Relaxed structures from a DFT study of Be on Ga's site at the Ga core of the 30° Shockley partial in GaSb (F-43m)

They can include metastable forms and reference structures, such as a clean host or a free molecule. Learned potentials proposed many of the starting structures, and made any amorphous part.

The defect in the dipole's cell (BeGa287Sb288, charge +1), relaxed in r2SCAN:
576
Lattice="23.1983 -21.2788 1.0439 21.9976 21.2788 -0.9209 0 0 17.3492" pbc="T T T"
Sb 13.514 10.179 -0.38
Ga 16.037 11.062 -0.252
Ga 31.076 11.061 -0.315
Sb 18.605 6.64 -0.192
Sb 26.129 6.627 -0.153
Ga 21.114 7.516 -0.156
Ga 28.62 7.514 -0.205
Sb 21.083 10.171 -0.176
Sb 28.589 10.163 -0.22
Ga 23.59 11.051 -0.168
Sb 16.061 13.73 -0.233
Ga 18.586 14.602 -0.152
Ga 26.089 14.591 -0.165
Sb 23.707 3.087 -0.064
Ga 18.673 3.986 -0.117
Ga 26.196 3.975 -0.085
Sb 23.589 13.707 -0.136
Sb 26.116 17.246 -0.09
Sb 18.648 17.261 -0.074
Ga 21.17 18.159 -0.039
Sb 21.35 -0.447 0.082
Ga 23.842 0.435 0.065
Ga 16.465 0.452 0.067
Ga 21.499 -3.098 0.201
Sb 14.02 -0.48 0.155
Ga 14.037 -3.142 0.307
Ga 29.055 -3.103 0.29
Sb 31.687 -7.51 0.448
Ga 11.608 -6.824 0.501
Sb 11.627 -4.211 0.51
Sb 34.224 -3.889 0.464
Sb 9.079 -7.585 0.639
Ga 34.204 -6.575 0.552
Ga 6.605 -3.129 0.77
Ga 36.767 -3.027 0.917
Sb 6.645 -0.452 0.926
Ga 4.209 0.483 1.033
Sb 44.56 -0.45 1.155
Ga 42.077 0.454 1.205
Sb 4.564 3.123 1.3
Sb 36.911 -0.375 1.353
Ga 7.121 3.988 1.374
Sb 7.178 6.65 1.481
Ga 37.308 4.063 1.609
Sb 37.353 6.701 1.653
Ga 9.714 7.497 1.697
Sb 12.36 3.045 1.835
Sb 34.821 3.234 1.832
Ga 32.35 7.581 1.814
Sb 32.338 10.216 1.834
Ga 12.253 11.092 1.762
Sb 14.811 6.635 1.869
Sb 17.308 10.18 1.93
Sb 10.362 -0.672 2.005
Ga 14.867 3.976 1.956
Ga 29.936 3.993 2.033
Sb 22.373 6.629 2.024
Sb 29.881 6.646 1.955
Ga 17.328 7.52 1.959
Ga 24.873 7.509 2.016
Sb 24.839 10.163 1.999
Ga 27.337 11.043 1.958
Ga 19.824 11.056 1.989
Sb 19.837 13.715 2.019
Sb 27.328 13.694 1.986
Ga 22.348 14.599 2.042
Sb 19.944 3.095 2.077
Sb 27.458 3.093 2.089
Ga 22.444 3.976 2.092
Sb 22.397 17.257 2.122
Ga 24.904 18.154 2.106
Sb 25.121 -0.453 2.24
Sb 32.501 -0.437 2.193
Ga 27.603 0.441 2.215
Ga 22.762 -17.263 2.338
Sb 17.618 -0.445 2.296
Ga 12.733 0.438 2.267
Ga 20.107 0.447 2.254
Sb 20.255 -18.163 2.367
Sb 22.83 -14.608 2.425
Ga 25.342 -13.724 2.44
Ga 22.829 -6.638 2.447
Sb 22.768 -3.985 2.38
Ga 17.757 -3.098 2.401
Ga 25.269 -3.105 2.391
Ga 17.846 -13.699 2.49
Sb 17.852 -11.051 2.519
Sb 25.365 -11.066 2.475
Ga 20.351 -10.171 2.474
Ga 27.881 -10.189 2.525
Sb 20.328 -7.519 2.459
Sb 27.872 -7.53 2.503
Ga 15.315 -6.654 2.537
Sb 15.275 -4.001 2.485
Sb 30.347 -3.985 2.498
Ga 30.387 -6.645 2.588
Ga 10.334 -3.261 2.615
Ga 32.853 -3.058 2.555
Ga 34.799 0.715 2.649
Sb 32.939 -11.101 2.693
Ga 12.847 -10.209 2.663
Sb 12.834 -7.569 2.695
Sb 35.474 -7.506 2.751
Ga 7.823 -6.712 2.825
Sb 7.838 -4.069 2.885
Ga 38.006 -6.654 2.974
Sb 38.064 -3.992 3.05
Ga 8.1 0.452 2.993
Ga 40.61 -3.124 3.151
Sb 3.043 -0.456 3.203
Ga 0.572 0.46 3.254
Sb 40.879 -0.468 3.372
Ga 38.417 0.409 3.438
Sb 8.429 3.067 3.531
Sb 38.54 3.095 3.713
Ga 36.11 7.573 3.839
Ga 10.996 3.882 3.927
Sb 10.992 6.572 3.899
Ga 33.622 4.184 3.994
Sb 33.59 6.789 3.986
Ga 13.513 7.497 4.011
Sb 13.515 10.176 3.957
Ga 31.087 11.068 4.026
Sb 18.597 6.636 4.147
Ga 28.628 7.527 4.127
Sb 28.594 10.176 4.118
Ga 16.038 11.055 4.088
Sb 16.061 13.72 4.109
Sb 16.152 3.093 4.169
Sb 31.209 3.1 4.18
Ga 18.666 3.979 4.225
Sb 26.137 6.631 4.185
Ga 21.109 7.514 4.184
Sb 21.083 10.171 4.163
Ga 23.59 11.054 4.171
Sb 23.598 13.712 4.201
Ga 18.584 14.594 4.192
Ga 26.103 14.599 4.173
Sb 26.149 17.258 4.247
Sb 23.714 3.091 4.274
Ga 26.202 3.977 4.25
Sb 18.642 17.252 4.275
Ga 21.16 18.152 4.306
Sb 28.812 -0.453 4.427
Sb 21.398 -0.446 4.416
Ga 16.299 0.449 4.435
Ga 23.882 0.441 4.404
Ga 31.279 0.422 4.372
Sb 23.998 -18.158 4.498
Ga 26.52 -17.259 4.52
Ga 21.512 -3.098 4.541
Sb 13.796 -0.472 4.548
Ga 19.022 -17.261 4.555
Sb 19.085 -14.605 4.636
Sb 26.594 -14.603 4.612
Ga 21.585 -13.717 4.603
Sb 21.599 -11.061 4.639
Ga 24.105 -10.179 4.64
Sb 24.087 -7.524 4.625
Ga 19.078 -6.638 4.63
Sb 19.02 -3.986 4.568
Sb 26.542 -3.994 4.582
Ga 14.01 -3.121 4.648
Ga 29.046 -3.1 4.628
Ga 29.118 -13.725 4.682
Sb 29.154 -11.061 4.708
Ga 16.606 -10.172 4.699
Sb 16.584 -7.525 4.691
Ga 26.597 -6.649 4.656
Sb 14.12 -11.075 4.794
Ga 31.68 -10.183 4.833
Sb 31.695 -7.505 4.779
Ga 11.545 -6.643 4.849
Sb 34.244 -3.883 4.782
Ga 34.215 -6.571 4.879
Sb 11.522 -3.974 4.862
Sb 9.069 -7.566 4.98
Ga 6.663 -3.145 5.104
Ga 36.817 -3.087 5.222
Sb 6.901 -0.477 5.21
Ga 34.901 0.711 5.172
Ga 4.398 0.454 5.334
Sb 44.528 -0.459 5.527
Sb 37.192 -0.461 5.622
Ga 42.066 0.459 5.583
Sb 4.589 3.111 5.629
Ga 7.133 3.979 5.694
Sb 7.188 6.644 5.806
Ga 37.351 4.082 5.894
Sb 37.369 6.714 5.981
Ga 9.72 7.496 6.027
Sb 34.885 3.211 6.073
Ga 12.253 11.092 6.097
Sb 12.32 3.027 6.192
Sb 14.797 6.62 6.212
Ga 32.345 7.595 6.179
Sb 32.338 10.226 6.189
Ga 14.846 3.953 6.301
Ga 29.938 3.993 6.321
Sb 29.88 6.647 6.291
Ga 17.318 7.51 6.3
Sb 17.304 10.172 6.271
Sb 24.838 10.161 6.337
Ga 27.336 11.039 6.298
Ga 19.822 11.051 6.328
Sb 27.322 13.688 6.332
Sb 19.948 3.097 6.413
Sb 27.46 3.093 6.428
Ga 22.447 3.977 6.429
Sb 22.375 6.63 6.36
Ga 24.875 7.509 6.351
Sb 19.838 13.71 6.359
Ga 22.35 14.599 6.378
Ga 24.911 18.16 6.435
Sb 32.769 -0.369 6.465
Sb 22.403 17.257 6.458
Sb 25.115 -0.452 6.608
Sb 17.648 -0.45 6.57
Ga 20.129 0.448 6.557
Ga 27.596 0.442 6.588
Sb 20.256 -18.157 6.703
Ga 22.763 -17.257 6.68
Sb 22.771 -3.982 6.724
Ga 17.759 -3.102 6.726
Ga 25.273 -3.104 6.732
Sb 22.831 -14.602 6.764
Ga 17.863 -13.691 6.819
Ga 25.341 -13.712 6.78
Sb 25.37 -11.055 6.812
Ga 20.356 -10.166 6.814
Sb 20.329 -7.515 6.803
Sb 27.886 -7.515 6.838
Ga 22.831 -6.636 6.788
Sb 15.277 -4.005 6.805
Sb 30.376 -3.96 6.823
Ga 12.569 0.423 6.767
Sb 17.858 -11.044 6.859
Ga 27.887 -10.177 6.865
Ga 15.321 -6.657 6.862
Ga 30.406 -6.627 6.918
Ga 32.886 -3.013 6.861
Sb 32.94 -11.103 7.028
Ga 12.849 -10.212 6.959
Sb 12.838 -7.574 6.959
Sb 35.471 -7.506 7.086
Ga 10.304 -3.256 7.141
Ga 7.818 -6.725 7.178
Ga 38.006 -6.67 7.318
Sb 7.815 -4.085 7.262
Sb 38.061 -4.008 7.398
Ga 40.601 -3.125 7.499
Sb 3.087 -0.448 7.482
Ga 7.932 0.479 7.497
Ga 0.608 0.46 7.563
Sb 40.839 -0.462 7.746
Sb 10.287 -0.664 7.752
Ga 38.393 0.499 7.791
Sb 8.39 3.09 7.887
Sb 38.539 3.15 8.042
Sb 10.982 6.58 8.24
Ga 36.117 7.588 8.167
Ga 10.974 3.895 8.276
Ga 33.629 4.063 8.262
Sb 33.627 6.706 8.303
Ga 13.506 7.501 8.35
Sb 13.513 10.179 8.294
Ga 16.038 11.055 8.429
Ga 31.077 11.059 8.376
Sb 16.169 3.089 8.504
Sb 31.187 3.128 8.507
Sb 18.603 6.641 8.484
Sb 26.13 6.628 8.525
Ga 21.112 7.517 8.52
Ga 28.622 7.512 8.465
Sb 21.082 10.172 8.502
Sb 28.59 10.162 8.456
Ga 23.588 11.051 8.509
Sb 16.062 13.722 8.455
Sb 23.588 13.707 8.542
Ga 18.586 14.598 8.53
Ga 26.088 14.592 8.513
Ga 31.438 0.487 8.622
Sb 23.71 3.088 8.613
Ga 18.671 3.988 8.559
Ga 26.2 3.976 8.586
Sb 26.115 17.247 8.589
Sb 18.647 17.259 8.617
Ga 21.172 18.157 8.646
Sb 28.944 -0.445 8.736
Ga 16.461 0.452 8.742
Sb 24.005 -18.157 8.832
Ga 26.528 -17.262 8.849
Sb 14.017 -0.48 8.83
Sb 21.354 -0.444 8.765
Ga 23.848 0.437 8.756
Ga 19.042 -17.251 8.896
Sb 26.597 -14.605 8.942
Ga 21.59 -13.712 8.942
Sb 19.007 -3.981 8.908
Sb 26.563 -3.98 8.918
Ga 21.502 -3.096 8.879
Sb 19.089 -14.597 8.974
Ga 29.124 -13.736 9.014
Sb 21.607 -11.056 8.976
Sb 29.155 -11.068 9.043
Ga 16.598 -10.172 9.036
Ga 24.113 -10.173 8.979
Sb 16.569 -7.523 9.032
Sb 24.1 -7.517 8.962
Ga 19.065 -6.634 8.969
Ga 26.612 -6.638 8.991
Ga 14.036 -3.142 8.983
Ga 29.078 -3.099 8.959
Sb 14.098 -11.047 9.129
Sb 31.69 -7.509 9.116
Sb 34.218 -3.894 9.112
Ga 31.679 -10.188 9.169
Ga 11.608 -6.824 9.177
Ga 34.209 -6.584 9.219
Sb 11.626 -4.211 9.185
Sb 9.079 -7.586 9.322
Ga 6.604 -3.129 9.448
Ga 36.775 -3.127 9.559
Sb 6.643 -0.451 9.608
Ga 4.206 0.482 9.718
Sb 37.108 -0.466 9.91
Sb 44.565 -0.453 9.862
Ga 42.085 0.455 9.93
Sb 4.563 3.123 9.978
Ga 7.12 3.988 10.05
Sb 7.176 6.649 10.156
Ga 37.377 4.091 10.252
Sb 37.367 6.723 10.315
Ga 34.862 0.717 10.418
Ga 9.714 7.497 10.372
Ga 12.251 11.091 10.436
Sb 12.359 3.046 10.51
Sb 34.866 3.308 10.478
Sb 14.809 6.636 10.544
Ga 32.371 7.546 10.501
Sb 32.348 10.19 10.517
Ga 14.865 3.977 10.63
Sb 29.887 6.646 10.628
Ga 17.326 7.52 10.637
Sb 17.307 10.18 10.612
Ga 27.337 11.042 10.633
Sb 10.363 -0.672 10.679
Ga 29.936 3.995 10.685
Sb 22.372 6.629 10.699
Ga 24.872 7.51 10.691
Sb 24.839 10.163 10.674
Ga 19.823 11.056 10.667
Sb 19.835 13.715 10.701
Sb 27.329 13.692 10.662
Ga 22.346 14.599 10.72
Sb 19.942 3.095 10.751
Sb 27.464 3.089 10.76
Ga 22.443 3.976 10.766
Sb 22.396 17.256 10.805
Ga 24.904 18.154 10.785
Sb 25.163 -0.448 10.917
Sb 32.596 -0.444 10.923
Ga 12.732 0.439 10.942
Ga 20.1 0.447 10.928
Ga 27.664 0.439 10.894
Sb 20.259 -18.159 11.047
Ga 22.767 -17.26 11.018
Sb 17.613 -0.447 10.97
Sb 22.832 -14.605 11.102
Ga 25.345 -13.72 11.116
Ga 20.358 -10.165 11.147
Sb 20.333 -7.514 11.134
Ga 22.836 -6.633 11.121
Sb 22.778 -3.979 11.055
Ga 17.755 -3.099 11.076
Ga 25.282 -3.101 11.065
Ga 17.866 -13.69 11.159
Sb 25.37 -11.061 11.15
Sb 17.858 -11.044 11.192
Ga 27.886 -10.183 11.2
Sb 27.882 -7.521 11.177
Ga 15.314 -6.658 11.212
Sb 15.273 -4.004 11.16
Sb 30.368 -3.975 11.172
Ga 32.899 -3.097 11.245
Ga 12.849 -10.215 11.336
Ga 30.4 -6.641 11.261
Ga 10.334 -3.26 11.291
Sb 32.937 -11.102 11.368
Sb 12.834 -7.574 11.37
Sb 35.467 -7.507 11.429
Ga 7.823 -6.712 11.504
Sb 7.839 -4.069 11.562
Ga 37.997 -6.656 11.658
Ga 8.105 0.454 11.667
Sb 38.039 -3.988 11.75
Ga 40.584 -3.121 11.831
Sb 3.041 -0.457 11.891
Ga 0.568 0.459 11.954
Sb 40.777 -0.453 12.065
Ga 38.31 0.493 12.172
Sb 8.43 3.068 12.205
Sb 38.526 3.15 12.409
Ga 36.121 7.559 12.517
Ga 10.998 3.883 12.602
Sb 10.993 6.574 12.574
Sb 13.513 10.179 12.633
Ga 33.61 4.082 12.722
Sb 33.62 6.712 12.667
Ga 13.513 7.499 12.686
Ga 31.092 11.058 12.7
Sb 16.151 3.092 12.843
Sb 18.596 6.634 12.822
Ga 28.629 7.523 12.802
Sb 21.083 10.17 12.837
Sb 28.596 10.173 12.791
Ga 16.034 11.063 12.767
Ga 23.59 11.053 12.845
Sb 16.052 13.732 12.795
Ga 26.104 14.597 12.847
Sb 23.714 3.09 12.944
Sb 31.173 3.116 12.864
Ga 18.665 3.978 12.899
Ga 26.203 3.977 12.922
Sb 26.137 6.63 12.857
Ga 21.107 7.513 12.858
Sb 23.6 13.711 12.876
Ga 18.576 14.604 12.868
Sb 26.153 17.256 12.921
Sb 18.626 17.264 12.956
Ga 21.148 18.156 12.983
Sb 28.899 -0.452 13.106
Sb 21.398 -0.447 13.082
Ga 16.295 0.448 13.109
Ga 23.884 0.44 13.065
Ga 31.377 0.478 13.122
Sb 23.996 -18.158 13.18
Ga 19.033 -17.254 13.237
Ga 26.519 -17.259 13.198
Sb 19.02 -3.989 13.241
Ga 21.511 -3.099 13.212
Sb 13.793 -0.474 13.222
Sb 19.082 -14.599 13.316
Sb 26.592 -14.603 13.289
Ga 21.586 -13.714 13.28
Sb 21.601 -11.057 13.314
Ga 24.108 -10.176 13.315
Sb 24.094 -7.519 13.299
Ga 19.076 -6.641 13.304
Ga 26.606 -6.643 13.331
Sb 26.556 -3.986 13.256
Ga 14.01 -3.123 13.323
Ga 29.069 -3.104 13.31
Ga 29.116 -13.727 13.358
Sb 29.151 -11.063 13.384
Ga 16.605 -10.18 13.374
Sb 16.582 -7.531 13.366
Sb 14.116 -11.086 13.467
Ga 31.676 -10.188 13.51
Sb 31.688 -7.511 13.459
Ga 11.546 -6.647 13.523
Sb 11.522 -3.978 13.537
Sb 34.229 -3.904 13.489
Ga 34.206 -6.588 13.565
Sb 9.072 -7.573 13.654
Ga 6.665 -3.142 13.778
Ga 36.771 -3.038 13.907
Sb 6.91 -0.476 13.884
Ga 4.409 0.454 14.008
Sb 44.475 -0.453 14.207
Sb 36.9 -0.376 14.251
Ga 41.991 0.457 14.28
Sb 4.592 3.112 14.304
Ga 7.135 3.981 14.369
Sb 7.188 6.645 14.481
Ga 37.306 4.074 14.613
Sb 37.353 6.707 14.672
Ga 9.721 7.497 14.703
Be 34.834 0.73 14.768
Sb 34.863 3.122 14.821
Ga 12.253 11.093 14.775
Sb 12.322 3.027 14.867
Sb 14.797 6.62 14.886
Ga 32.361 7.562 14.855
Sb 17.304 10.172 14.944
Sb 32.343 10.201 14.855
Ga 14.847 3.954 14.975
Ga 29.922 4.001 15.034
Sb 22.375 6.629 15.032
Sb 29.879 6.65 14.966
Ga 17.318 7.51 14.974
Ga 24.875 7.507 15.024
Sb 24.839 10.16 15.009
Ga 27.336 11.037 14.971
Ga 19.821 11.052 15.001
Sb 19.838 13.712 15.029
Sb 27.324 13.686 15.004
Sb 19.949 3.094 15.085
Sb 27.45 3.089 15.1
Ga 22.448 3.976 15.101
Ga 22.349 14.599 15.05
Sb 22.403 17.257 15.126
Ga 24.911 18.16 15.105
Sb 17.647 -0.452 15.241
Ga 20.127 0.446 15.224
Ga 27.595 0.436 15.241
Sb 25.113 -0.455 15.261
Sb 32.762 -0.369 15.271
Sb 20.241 -18.161 15.391
Ga 22.753 -17.26 15.358
Sb 22.824 -14.604 15.441
Sb 22.769 -3.986 15.396
Ga 17.757 -3.104 15.399
Ga 25.271 -3.107 15.403
Ga 12.571 0.423 15.442
Ga 17.851 -13.702 15.502
Ga 25.336 -13.714 15.456
Sb 17.851 -11.054 15.536
Sb 25.367 -11.057 15.488
Ga 20.35 -10.172 15.489
Ga 27.885 -10.179 15.541
Sb 20.326 -7.519 15.477
Sb 27.884 -7.517 15.516
Ga 15.32 -6.661 15.536
Ga 22.828 -6.64 15.462
Sb 15.276 -4.009 15.479
Sb 30.375 -3.963 15.513
Ga 12.848 -10.22 15.636
Sb 12.838 -7.581 15.633
Ga 30.403 -6.629 15.601
Ga 32.885 -3.023 15.58
Sb 32.94 -11.102 15.704
Sb 35.467 -7.506 15.771
Ga 7.818 -6.723 15.847
Ga 10.306 -3.256 15.815
Sb 7.817 -4.084 15.934
Ga 37.989 -6.63 15.995
Sb 38.025 -3.958 16.087
Sb 3.087 -0.448 16.145
Ga 40.572 -3.107 16.174
Ga 0.607 0.46 16.218
Ga 7.938 0.48 16.17
Sb 10.29 -0.665 16.428
Sb 40.696 -0.44 16.425
Ga 38.19 0.487 16.5
Sb 8.393 3.091 16.561
Sb 38.502 3.139 16.748
Sb 10.983 6.581 16.915
Ga 36.101 7.582 16.861
Ga 10.977 3.896 16.951
Ga 33.624 4.044 16.989
Sb 33.616 6.689 16.998
Ga 13.508 7.501 17.025
Sb 16.171 3.089 17.178
Sb 31.169 3.124 17.199
Ga 31.333 0.476 17.328
Sb 28.868 -0.454 17.413
Sb 24.005 -18.159 17.504
Ga 26.528 -17.262 17.521
Ga 19.01 -17.262 17.579
Sb 26.597 -14.606 17.615
Ga 21.578 -13.719 17.619
Sb 24.092 -7.524 17.636
Ga 19.062 -6.637 17.643
Sb 19.005 -3.983 17.581
Sb 26.547 -3.99 17.593
Sb 19.075 -14.606 17.656
Ga 29.124 -13.737 17.688
Sb 21.599 -11.063 17.652
Sb 29.154 -11.07 17.718
Ga 16.593 -10.176 17.713
Ga 24.106 -10.18 17.654
Sb 16.567 -7.526 17.707
Ga 26.601 -6.646 17.667
Sb 14.094 -11.052 17.809
Ga 31.677 -10.188 17.845
